Calculations on O substituting for B in Cr2B in I4/mcm (25% O) with WC yield a near-Fermi-level density of states (DOS, window half-width ≈ 0.4 eV) of 0.962 states/eV per atom.